First-principles data

Cu4P [I-42m]
functional: DFT-r2SCAN
nearest neighbours (Cu–P): 2.28 Å

Hf2RhCu3 [No. 99]
functional: DFT-r2SCAN
nearest neighbours (Cu–Cu): 2.66 Å
nearest neighbours (Hf–Cu): 2.66 Å
nearest neighbours (Hf–Rh): 2.71 Å

MnIrGa [No. 62]
functional: DFT-r2SCAN
nearest neighbours (Ir–Ga): 2.52 Å
nearest neighbours (Mn–Ga): 2.67 Å

Sc6Pt2In [No. 71]
functional: DFT-r2SCAN
nearest neighbours (Sc–Pt): 2.61 Å
nearest neighbours (Sc–In): 2.98 Å

TiMnFe4 [No. 216]
functional: DFT-r2SCAN
nearest neighbours (Fe–Fe): 2.38 Å
nearest neighbours (Mn–Fe): 2.80 Å
nearest neighbours (Ti–Fe): 2.80 Å

AcNp2F11 [No. 72]
functional: r2SCAN+U
nearest neighbours (Np–F): 2.19 Å
nearest neighbours (Ac–F): 2.51 Å

La3Zn2Sn [No. 164]
functional: DFT-r2SCAN
nearest neighbours (La–Zn): 3.11 Å
nearest neighbours (La–Sn): 3.31 Å

PaCoPN [P4/nmm]
functional: DFT-r2SCAN
nearest neighbours (Co–P): 2.21 Å
nearest neighbours (Pa–N): 2.27 Å

Rb3Cu3P2 [No. 166]
functional: r2SCAN+rVV10
nearest neighbours (Cu–P): 2.23 Å
nearest neighbours (Rb–P): 3.41 Å
nearest neighbours (Rb–Rb): 3.68 Å

Ca3Ce2ThAs6 [No. 12]
functional: r2SCAN+rVV10
nearest neighbours (Ce–As): 2.92 Å
nearest neighbours (Th–As): 2.96 Å
nearest neighbours (Ca–As): 3.01 Å

SbBO3 [No. 2]
functional: r2SCAN+rVV10
nearest neighbours (B–O): 1.36 Å
nearest neighbours (Sb–O): 1.98 Å

NaLiMgSe2 [No. 156]
functional: DFT-r2SCAN
nearest neighbours (Li–Se): 2.52 Å
nearest neighbours (Mg–Se): 2.53 Å
nearest neighbours (Na–Se): 2.97 Å

Y2Ga2Si [No. 12]
functional: DFT-r2SCAN
nearest neighbours (Ga–Ga): 2.36 Å
nearest neighbours (Ga–Si): 2.41 Å
nearest neighbours (Y–Ga): 2.96 Å
nearest neighbours (Y–Si): 3.00 Å

LaYTeSe [No. 160]
functional: r2SCAN+rVV10
nearest neighbours (Y–Se): 2.88 Å
nearest neighbours (La–Se): 2.97 Å
nearest neighbours (Y–Te): 3.15 Å

Sr3PuTe4 [P4/mmm]
functional: r2SCAN+rVV10
nearest neighbours (Pu–Te): 3.25 Å
nearest neighbours (Sr–Te): 3.28 Å

Ba2PtAu3Ge4 [No. 115]
functional: DFT-r2SCAN
nearest neighbours (Au–Ge): 2.61 Å
nearest neighbours (Pt–Ge): 2.61 Å
nearest neighbours (Ba–Ge): 3.49 Å

Y2MgAl3 [No. 194]
functional: DFT-r2SCAN
nearest neighbours (Al–Al): 2.73 Å
nearest neighbours (Mg–Al): 2.85 Å
nearest neighbours (Y–Y): 3.28 Å

InTa2Te4 [No. 44]
functional: r2SCAN+rVV10
nearest neighbours (Ta–Te): 2.78 Å
nearest neighbours (In–Te): 3.28 Å

NaPb2InCl6 [No. 146]
functional: r2SCAN+rVV10
nearest neighbours (Pb–Cl): 2.80 Å
nearest neighbours (Na–Cl): 2.85 Å
nearest neighbours (In–Cl): 3.07 Å

ZnVF6 [P-1]
functional: r2SCAN+U
nearest neighbours (V–F): 1.84 Å
nearest neighbours (Zn–F): 1.99 Å

HfCo6Al5 [No. 65]
functional: DFT-r2SCAN
nearest neighbours (Co–Al): 2.47 Å
nearest neighbours (Hf–Co): 2.55 Å

C20H24CuN2O4 [P-1]
functional: r2SCAN+rVV10
nearest neighbours (H–C): 1.08 Å
nearest neighbours (C–O): 1.23 Å
nearest neighbours (N–C): 1.33 Å
nearest neighbours (C–C): 1.38 Å
nearest neighbours (N–Cu): 1.94 Å

V3Zn3C [No. 227]
functional: DFT-r2SCAN
nearest neighbours (V–C): 2.04 Å
nearest neighbours (Zn–Zn): 2.41 Å

Ti5Sb [No. 189]
functional: DFT-r2SCAN
nearest neighbours (Ti–Ti): 2.80 Å
nearest neighbours (Ti–Sb): 2.88 Å

Mg2Rh [Cmcm]
functional: DFT-r2SCAN
nearest neighbours (Mg–Rh): 2.65 Å

Cs2SiO2(OH)2 [No. 2]
functional: DFT-r2SCAN
nearest neighbours (H–O): 0.99 Å
nearest neighbours (Si–O): 1.59 Å
nearest neighbours (Cs–O): 2.96 Å

C17H19ClN2O [No. 2]
functional: r2SCAN+rVV10
nearest neighbours (H–O): 1.02 Å
nearest neighbours (C–H): 1.08 Å
nearest neighbours (N–N): 1.27 Å
nearest neighbours (C–O): 1.33 Å
nearest neighbours (C–C): 1.38 Å
nearest neighbours (C–N): 1.38 Å

Yb3AuO6 [No. 2]
functional: DFT-r2SCAN
nearest neighbours (Au–O): 1.99 Å
nearest neighbours (Yb–O): 2.18 Å

LaNiSb [No. 186]
functional: DFT-r2SCAN
nearest neighbours (Ni–Sb): 2.54 Å
nearest neighbours (La–Ni): 3.27 Å

Sr2CaZn9 [No. 166]
functional: DFT-r2SCAN
nearest neighbours (Zn–Zn): 2.60 Å
nearest neighbours (Ca–Zn): 3.22 Å
nearest neighbours (Sr–Zn): 3.25 Å

BaCoTaO5 [C2/c]
functional: r2SCAN+U
nearest neighbours (Co–O): 1.87 Å
nearest neighbours (Ta–O): 1.96 Å
nearest neighbours (Ba–O): 2.63 Å

spinel CdIn2Se4 [No. 227]
functional: r2SCAN+rVV10
nearest neighbours (Cd–Se): 2.64 Å
nearest neighbours (In–Se): 2.75 Å